Calculated properties

## ordered Sn0.75Ge0.25O2 (space group Immm, #71), -1.6% isotropic strain within the (001) plane
MACE-MPA-0 (machine-learned potential) results
average volume per atom: 12 Å3/atom